Calculated properties

Cs₂ZrAs₂O₆ (space group P3̄m1, No. 164) was studied in r²SCAN, where its mh* (ab plane) equals 2.5 m0 and its effective hole mass along the crystallographic c axis equals 1.6 m0.
Within r²SCAN+rVV10, FrRbTe₅ (space group Cm, No. 8) is found to have a m*h,b of 0.24 m0, a hole mass 10° off the ab-plane normal of 0.49 m0 and a hole mass 10° off the a-axis of 0.98 m0.
Fr₂Na₃Br₅ (space group C2/m, No. 12) was studied in r²SCAN+rVV10, where its effective hole mass along the crystallographic c axis equals 1.4 m0, its m*h,b equals 11 m0 and its hole effective mass perpendicular to the bc plane equals 28 m0.
GdPoCl (space group P4/nmm, No. 129) was studied in r²SCAN+rVV10, where its mh* (ab plane) equals 0.32 m0 and its effective hole mass along the crystallographic c axis equals 2.2 m0.
Within r²SCAN+rVV10, Tl(HF)₂(AsF₆)F₂ (space group P2₁/c, No. 14) is found to have a mh* (∥ a) of 1.1 m0 and a m*h,b of 1.2 m0.
Within r²SCAN+U, BaFeOsO₆ (space group P312, No. 149) is found to have a mh* (ab plane) of 4.1 m0.
Within r²SCAN+rVV10, C9H14CuF3O3S (space group P-1) is found to have a hole mass 2° off the a-axis of 33 m0.
Cs2ZnH4 (space group Pnma) was studied in r²SCAN, where its mh* (∥ a) equals 2.2 m0, its effective hole mass along the crystallographic c axis equals 3.4 m0 and its m*h,b equals 7.2 m0.
Cu₂FeI₄ (space group I4̄2m, No. 121) was studied in r²SCAN+U+rVV10, where its mh* (ab plane) equals 2.2 m0 and its effective hole mass along the crystallographic c axis equals 2.4 m0.
Within r²SCAN+rVV10, Ba₃ScSb₃ (space group P2₁/c, No. 14) is found to have a m*h,b of 1.1 m0, a hole mass 18° off the ab-plane normal of 1.4 m0 and a hole mass 18° off the a-axis of 4.8 m0.
Within r²SCAN+rVV10, C₅H₇BrO₂ (space group P2₁2₁2₁, No. 19) is found to have a mh* (∥ a) of 3.3 m0 and a m*h,b of 3.5 m0.
Within r²SCAN+rVV10, RbInAl2Br8 (space group R-3) is found to have a mh* (ab plane) of 2.7 m0 and an effective hole mass along the crystallographic c axis of 26 m0.
Within r²SCAN+rVV10, CeErTe₃ (space group Cmcm, No. 63) is found to have an effective hole mass along the crystallographic c axis of 0.27 m0, a m*h,b of 0.76 m0 and a mh* (∥ a) of 0.87 m0.
Within r²SCAN, Sr₆La₃Cu₃Ti₃O₂₀ (space group Cm, No. 8) is found to have a m*h,b of 0.43 m0 and an effective hole mass along the crystallographic c axis of 0.96 m0.
LiAgIn2S4 (space group I-4) was studied in r²SCAN, where its mh* (ab plane) equals 1.3 m0 and its effective hole mass along the crystallographic c axis equals 1.5 m0.
Within r²SCAN+U, Li₆V₅O₁₂ (space group P1, No. 1) is found to have a hole effective mass mh* at 22° from the b* axis of 3.9 m0, a hole mass 25° off the a-axis of 6.6 m0 and a hole mass 14° off [111] of 19 m0.
Y₂MoO₄(SeO₃)₂ (space group P1̄, No. 2) was studied in r²SCAN, where its hole effective mass at 5° from the b axis equals 7.0 m0, its hole effective mass at 15 degrees from the direction perpendicular to the bc plane equals 12 m0 and its hole mass 11° off the ab-plane normal equals 24 m0.
Within r²SCAN, Ca₃CrN₄ (space group Pbca, No. 61) is found to have a m*h,b of 4.0 m0, an effective hole mass along the crystallographic c axis of 5.1 m0 and a mh* (∥ a) of 9.1 m0.
Within r²SCAN, Na₂PbNpF₈ (space group Pmmm, No. 47) is found to have a mh* (∥ a) of 10 m0.
Ac₂FeRhO₆ (space group P2₁/c, No. 14) was studied in r²SCAN+U, where its m*h,b equals 2.8 m0, its hole mass 9° off the a-axis equals 3.5 m0 and its hole mass 9° off the ab-plane normal equals 4.8 m0.
C12H16Cl2N4Ni (space group P21/c) was studied in r²SCAN+rVV10, where its m*h,b equals 11 m0, its hole effective mass at 2° from the c axis equals 13 m0 and its hole effective mass at 2 degrees from the direction perpendicular to the bc plane equals 36 m0.
K₅V₃F₁₄ (space group Cccm, No. 66) was studied in r²SCAN+U, where its m*h,b equals 48 m0 and its mh* (∥ a) equals 48 m0.
Rb₂PtS₂ (space group Cmc2₁, No. 36) was studied in r²SCAN+rVV10, where its mh* (∥ a) equals 0.79 m0, its effective hole mass along the crystallographic c axis equals 2.2 m0 and its m*h,b equals 6.5 m0.
CsBiCuCl₆ (space group C2, No. 5) was studied in r²SCAN+rVV10, where its m*h,b equals 9.2 m0, its hole effective mass at 12 degrees from the direction perpendicular to the bc plane equals 9.3 m0 and its hole effective mass at 12° from the c axis equals 16 m0.